Within r2SCAN+U, Cr$_5$O$_9$ in C2/c is found to have a bulk elastic modulus of 221 GPa.

Within r2SCAN, Rh2RuO6 in P42/mnm is found to have a bulk elastic modulus of 266 GPa.

Fe$_4$Rh$_3$Ir$_9$ in P-42m was studied in r2SCAN, where its bulk elastic modulus equals 295 GPa.

Within r2SCAN, praseodymium trihydride in Fm-3m is found to have a bulk elastic modulus of 87 GPa.

ZrMn$_2$CoIr$_4$Ga$_2$ in P4/mmm was studied in r2SCAN, where its bulk elastic modulus equals 218 GPa.

NaFeSe2 in R3 was studied in r2SCAN+rVV10, where its bulk elastic modulus equals 19 GPa.

Within r2SCAN+rVV10, Na$_2$HgSn in Cmcm is found to have a bulk elastic modulus of 21 GPa.

Within r2SCAN, Fe3Ni3P2 in C2 is found to have a bulk elastic modulus of 183 GPa.

Sc2Ti3IrO12 in P2 was studied in r2SCAN+U, where its bulk elastic modulus equals 193 GPa.

Rh$_2$Pd$_2$CdZn$_3$ in P4/mmm was studied in r2SCAN, where its bulk elastic modulus equals 164 GPa.

cementite-type Pd$_3$Si was studied in r2SCAN, where its bulk elastic modulus equals 175 GPa.

Within r2SCAN, SrCd2O3 in Cmcm is found to have a bulk elastic modulus of 98 GPa.

Within r2SCAN, FeAl in P4/mmm is found to have a bulk elastic modulus of 110 GPa. Experiment gives FeAl (Pm-3m) a bulk modulus of 138 GPa (298 K, isothermal).

magnesium metasilicate in P2$_1$ was studied in r2SCAN, where its bulk elastic modulus equals 59 GPa. When MgSiO3 (perovskite, Pnma) is measured, the bulk modulus is 258 GPa (powder, static compression XRD).

Within r2SCAN, Sr$_3$Lu$_2$Fe$_2$Nb$_2$As$_2$N$_6$S in I4mm is found to have a bulk elastic modulus of 99 GPa.

Within r2SCAN+rVV10, Bi$_2$B$_9$SeS$_8$ in P-3m1 is found to have a bulk elastic modulus of 44 GPa.

Within r2SCAN+U, Ni$_2$FeSbO$_6$ in Pna2$_1$ is found to have a bulk elastic modulus of 161 GPa.

Fe$_3$CoSb$_4$ in P2/m was studied in r2SCAN, where its bulk elastic modulus equals 82 GPa.

Within r2SCAN, Fe$_6$CoPt in P4/mmm is found to have a bulk elastic modulus of 199 GPa.

Fe2NiPdAl4 in P4/mmm was studied in r2SCAN+rVV10, where its bulk elastic modulus equals 155 GPa.

Within r2SCAN, TaRu in P2/m is found to have a bulk elastic modulus of 270 GPa.

Ir$_2$FeAl in P4/mmm was studied in r2SCAN, where its bulk elastic modulus equals 253 GPa.

Within r2SCAN+U, La$_5$Ti$_3$O$_{12}$ in P2$_1$/c is found to have a bulk elastic modulus of 154 GPa.

Li$_4$CaTeI$_4$ in C2/m was studied in r2SCAN, where its bulk elastic modulus equals 15 GPa.

Within PBEsol, Cr$_3$Th$_4$N$_8$ in I4/mmm is found to have a bulk elastic modulus of 225 GPa.

KSr$_3$RuO$_6$ in R-3c was studied in r2SCAN, where its bulk elastic modulus equals 90 GPa.

Sr$_3$YCu$_8$O$_{16}$ in P-4 was studied in r2SCAN, where its bulk elastic modulus equals 136 GPa.

Within r2SCAN+rVV10, ZnAl$_4$As$_4$Se in R3m is found to have a bulk elastic modulus of 75 GPa.

Sr3Fe4O9 in Im-3 was studied in r2SCAN+U, where its bulk elastic modulus equals 85 GPa.

Rh4SnTe3 in P63/mmc was studied in r2SCAN, where its bulk elastic modulus equals 138 GPa.

Within r2SCAN, Y$_4$Fe$_3$CoB$_4$ in P-42m is found to have a bulk elastic modulus of 89 GPa.

Within r2SCAN, NbFe$_{12}$Co$_3$Be$_{32}$ in I-4m2 is found to have a bulk elastic modulus of 153 GPa.